Relaxed structures from a DFT study of Pd at the coincidence interface of Mo(110) with N-terminated TiN(111)

They can include metastable forms and reference structures, such as a clean host or a free molecule. Learned potentials proposed many of the starting structures, and made any amorphous part.

A slab (Mo83N52PdTi39), relaxed in r2SCAN with the first 40 atoms held:
175
Lattice="7.2762 2.5725 0 -1.819 12.8626 0 0 0 32.88" pbc="T T F"
Ti 1.447 0.794 12.41
Ti 2.827 3.326 12.444
Ti 5.783 3.336 12.438
Ti 1.125 11.125 12.406
Ti 4.052 11.103 12.439
Ti 2.544 13.684 12.387
Ti 5.472 13.695 12.376
Ti -0.108 3.313 12.483
Ti 4.223 5.902 12.506
Ti -0.28 8.522 12.495
Ti 5.615 8.504 12.55
Ti 1.272 5.947 12.568
Ti 2.655 8.497 12.605
N 1.364 2.379 13.618
N 4.292 2.438 13.577
N 1.12 12.862 13.637
N 5.439 15.36 13.578
N 2.763 4.922 13.72
N 5.657 4.893 13.733
N -0.326 10.363 13.742
N 4.077 12.933 13.737
N -0.099 4.889 13.768
N 4.308 7.502 13.803
N 2.532 10.395 13.789
N 5.403 10.395 13.829
N 1.118 7.726 13.937
Mo 1.327 3.854 15.044
Mo 4.039 3.883 15.068
Mo 5.771 6.43 15.09
Mo 2.882 6.502 15.072
Mo 1.113 11.383 15.127
Mo 5.624 13.909 15.115
Mo 2.06 1.147 15.241
Mo 6.667 3.719 15.226
Mo -0.511 8.806 15.199
Mo 3.935 11.397 15.161
Mo 2.918 13.994 15.183
Mo 0.17 6.25 15.302
Mo 4.79 8.903 15.285
Mo 2.164 9.014 15.379
Pd 1.393 0.786 5.22
N 1.362 2.55 6.49
N 4.295 2.506 6.514
N 5.707 5.089 6.545
N -0.299 10.205 6.538
N 1.121 12.762 6.473
N 4.04 12.773 6.515
N 5.403 15.349 6.469
N -0.18 5.088 6.573
N 2.767 5.093 6.556
N 1.234 7.637 6.585
N 4.168 7.646 6.584
N 2.638 10.189 6.552
N 5.574 10.201 6.572
Ti 2.853 1.637 7.323
Ti -0.131 1.655 7.338
Ti 1.296 4.232 7.346
Ti 4.226 4.213 7.322
Ti -0.372 11.879 7.33
Ti 2.575 11.899 7.312
Ti 5.499 11.909 7.335
Ti 3.947 14.475 7.3
Ti -0.233 6.786 7.39
Ti 2.705 6.788 7.386
Ti 5.638 6.798 7.371
Ti 1.173 9.34 7.361
Ti 4.108 9.348 7.378
N 1.434 0.798 8.798
N 2.822 3.373 8.84
N 5.772 3.374 8.818
N 1.154 11.062 8.835
N 2.551 13.65 8.797
N 5.498 13.641 8.813
N -0.114 3.365 8.866
N 1.287 5.931 8.907
N 4.219 5.936 8.896
N -0.247 8.487 8.893
N 2.689 8.494 8.911
N 5.624 8.496 8.912
N 4.092 11.057 8.865
Ti 1.375 2.469 9.965
Ti 4.324 2.483 9.961
Ti 2.759 5.058 10.012
Ti 5.704 5.053 9.979
Ti -0.305 10.202 9.991
Ti 2.641 10.198 10.023
Ti 1.107 12.776 9.965
Ti 4.034 12.778 9.972
Ti 5.443 15.347 9.967
Ti -0.167 5.067 10.066
Ti 1.246 7.633 10.096
Ti 4.174 7.643 10.092
Ti 5.588 10.204 10.053
N -0.066 1.635 11.2
N 2.876 1.642 11.177
N 4.272 4.206 11.23
N -0.343 11.935 11.179
N 2.59 11.935 11.209
N 5.526 11.935 11.244
N 3.994 14.506 11.172
N 1.328 4.204 11.273
N -0.214 6.779 11.332
N 2.728 6.774 11.337
N 5.669 6.771 11.3
N 1.194 9.358 11.294
N 4.118 9.354 11.328
Mo 2.981 2.506 17.338
Mo 5.729 2.489 17.34
Mo 0.258 2.511 17.375
Mo 2.099 5.073 17.388
Mo 4.807 5.091 17.383
Mo -0.624 12.756 17.373
Mo 2.094 12.763 17.407
Mo 4.815 12.762 17.417
Mo -0.645 5.048 17.468
Mo 1.177 7.623 17.494
Mo 3.909 7.619 17.484
Mo 0.254 10.207 17.453
Mo 3 10.229 17.518
Mo 5.719 10.215 17.492
Mo 2.083 1.206 19.626
Mo 1.2 3.771 19.638
Mo 3.922 3.774 19.625
Mo 6.642 3.777 19.618
Mo 2.977 14.07 19.646
Mo 0.274 6.337 19.681
Mo 3.008 6.34 19.664
Mo 5.74 6.336 19.656
Mo -0.659 8.916 19.677
Mo 2.078 8.92 19.694
Mo 4.817 8.911 19.696
Mo -1.58 11.501 19.652
Mo 1.145 11.499 19.662
Mo 3.882 11.502 19.678
Mo 0.26 2.484 21.862
Mo 2.982 2.488 21.877
Mo 5.709 2.483 21.882
Mo 2.093 5.046 21.887
Mo -0.637 5.055 21.89
Mo 4.813 5.055 21.865
Mo 1.181 7.629 21.895
Mo 3.909 7.628 21.897
Mo 0.267 10.218 21.882
Mo 2.995 10.209 21.888
Mo 5.723 10.216 21.902
Mo -0.653 12.787 21.865
Mo 2.085 12.805 21.882
Mo 4.815 12.791 21.886
Mo 2.103 1.184 24.105
Mo 1.192 3.777 24.11
Mo 3.937 3.763 24.126
Mo 6.64 3.79 24.05
Mo 0.27 6.346 24.138
Mo 3.004 6.346 24.139
Mo 5.745 6.346 24.149
Mo -0.661 8.916 24.115
Mo 4.809 8.916 24.143
Mo -1.579 11.522 24.118
Mo 1.159 11.485 24.061
Mo 3.865 11.511 24.133
Mo 2.991 14.068 24.146
Mo 2.066 8.92 24.155
Mo 0.359 2.438 26.231
Mo 3.066 2.578 26.191
Mo 2.114 5.065 26.236
Mo 4.878 5.052 26.211
Mo 2.929 10.216 26.213
Mo 5.695 10.202 26.234
Mo 0.167 10.259 26.232
Mo 4.74 12.689 26.197
Mo -0.632 5.05 26.259
Mo 1.17 7.643 26.258
Mo 3.909 7.631 26.257
Mo 0.597 12.761 26.403
Mo 5.363 15.382 26.403

A slab (Mo83N52PdTi39, net moment 1 μB), relaxed in r2SCAN with the first 40 atoms held:
175
Lattice="7.2762 2.5725 0 -1.819 12.8626 0 0 0 32.88" pbc="T T F"
Ti 1.447 0.794 12.41
Ti 2.827 3.326 12.444
Ti 5.783 3.336 12.438
Ti 1.125 11.125 12.406
Ti 4.052 11.103 12.439
Ti 2.544 13.684 12.387
Ti 5.472 13.695 12.376
Ti -0.108 3.313 12.483
Ti 4.223 5.902 12.506
Ti -0.28 8.522 12.495
Ti 5.615 8.504 12.55
Ti 1.272 5.947 12.568
Ti 2.655 8.497 12.605
N 1.364 2.379 13.618
N 4.292 2.438 13.577
N 1.12 12.862 13.637
N 5.439 15.36 13.578
N 2.763 4.922 13.72
N 5.657 4.893 13.733
N -0.326 10.363 13.742
N 4.077 12.933 13.737
N -0.099 4.889 13.768
N 4.308 7.502 13.803
N 2.532 10.395 13.789
N 5.403 10.395 13.829
N 1.118 7.726 13.937
Mo 1.327 3.854 15.044
Mo 4.039 3.883 15.068
Mo 5.771 6.43 15.09
Mo 2.882 6.502 15.072
Mo 1.113 11.383 15.127
Mo 5.624 13.909 15.115
Mo 2.06 1.147 15.241
Mo 6.667 3.719 15.226
Mo -0.511 8.806 15.199
Mo 3.935 11.397 15.161
Mo 2.918 13.994 15.183
Mo 0.17 6.25 15.302
Mo 4.79 8.903 15.285
Mo 2.164 9.014 15.379
Pd 5.483 8.573 5.218
N 1.369 2.514 6.517
N 4.309 2.512 6.507
N 5.706 5.109 6.543
N 4.158 7.654 6.55
N -0.305 10.188 6.533
N 5.56 10.2 6.542
N 1.093 12.776 6.502
N 4.033 12.768 6.515
N 5.429 15.361 6.499
N -0.148 5.069 6.566
N 2.772 5.098 6.558
N 1.224 7.625 6.593
N 2.638 10.186 6.574
Ti -0.091 1.623 7.298
Ti 2.841 1.622 7.285
Ti 4.243 4.202 7.321
Ti -0.384 11.913 7.292
Ti 2.551 11.924 7.317
Ti 5.491 11.927 7.336
Ti 3.956 14.488 7.285
Ti 1.328 4.193 7.354
Ti -0.208 6.776 7.432
Ti 2.707 6.776 7.397
Ti 5.662 6.758 7.407
Ti 1.147 9.347 7.374
Ti 4.057 9.377 7.459
N 1.429 0.797 8.797
N 2.821 3.381 8.837
N 5.765 3.375 8.813
N 1.156 11.054 8.84
N 2.553 13.643 8.796
N 5.495 13.631 8.809
N -0.12 3.376 8.865
N 1.287 5.94 8.901
N 4.221 5.946 8.889
N -0.245 8.482 8.887
N 2.697 8.492 8.91
N 5.628 8.499 8.914
N 4.096 11.049 8.864
Ti 1.371 2.469 9.958
Ti 4.319 2.479 9.958
Ti 5.705 5.049 9.983
Ti 2.762 5.061 10.018
Ti -0.306 10.203 9.994
Ti 2.638 10.2 10.039
Ti 1.103 12.772 9.96
Ti 4.033 12.773 9.975
Ti 5.438 15.341 9.954
Ti -0.165 5.072 10.077
Ti 1.252 7.637 10.107
Ti 4.182 7.644 10.106
Ti 5.596 10.203 10.07
N -0.066 1.632 11.197
N 2.873 1.64 11.173
N 4.272 4.203 11.227
N -0.346 11.935 11.176
N 2.587 11.938 11.209
N 5.526 11.937 11.245
N 3.992 14.505 11.168
N 1.33 4.203 11.273
N -0.21 6.78 11.337
N 2.73 6.774 11.34
N 5.672 6.769 11.303
N 1.193 9.36 11.299
N 4.119 9.354 11.334
Mo 2.981 2.506 17.338
Mo 5.728 2.488 17.34
Mo 0.258 2.511 17.375
Mo 2.099 5.073 17.388
Mo 4.807 5.09 17.383
Mo -0.624 12.755 17.373
Mo 2.094 12.762 17.406
Mo 4.814 12.762 17.417
Mo -0.646 5.047 17.468
Mo 1.176 7.622 17.494
Mo 3.908 7.618 17.484
Mo 0.254 10.207 17.453
Mo 2.999 10.228 17.519
Mo 5.718 10.215 17.492
Mo 2.082 1.206 19.626
Mo 1.199 3.771 19.638
Mo 3.922 3.774 19.625
Mo 6.641 3.776 19.618
Mo 2.976 14.069 19.646
Mo 0.274 6.336 19.682
Mo 3.007 6.34 19.663
Mo 5.739 6.335 19.655
Mo -0.66 8.915 19.677
Mo 2.078 8.92 19.694
Mo 4.816 8.91 19.696
Mo -1.581 11.501 19.652
Mo 1.144 11.498 19.662
Mo 3.881 11.501 19.678
Mo 0.259 2.483 21.861
Mo 2.981 2.487 21.876
Mo 5.708 2.481 21.882
Mo 2.091 5.045 21.887
Mo -0.639 5.054 21.89
Mo 4.812 5.054 21.865
Mo 1.179 7.628 21.895
Mo 3.908 7.627 21.897
Mo 0.265 10.217 21.883
Mo 2.993 10.207 21.888
Mo 5.722 10.215 21.902
Mo -0.654 12.787 21.865
Mo 2.084 12.803 21.882
Mo 4.814 12.79 21.886
Mo 2.103 1.187 24.101
Mo 1.19 3.776 24.11
Mo 3.936 3.762 24.126
Mo 6.639 3.789 24.051
Mo 0.267 6.344 24.138
Mo 3.001 6.345 24.139
Mo 5.743 6.345 24.149
Mo -0.663 8.915 24.116
Mo 4.806 8.914 24.143
Mo -1.579 11.524 24.121
Mo 1.157 11.484 24.061
Mo 3.864 11.51 24.133
Mo 2.991 14.068 24.146
Mo 2.064 8.919 24.155
Mo 0.353 2.432 26.229
Mo 3.062 2.57 26.186
Mo 2.11 5.062 26.234
Mo 4.874 5.051 26.211
Mo 2.926 10.216 26.214
Mo 5.692 10.199 26.235
Mo 0.164 10.252 26.236
Mo 4.738 12.681 26.201
Mo -0.636 5.048 26.259
Mo 1.167 7.641 26.258
Mo 3.905 7.63 26.257
Mo 0.589 12.752 26.401
Mo 5.355 15.375 26.406
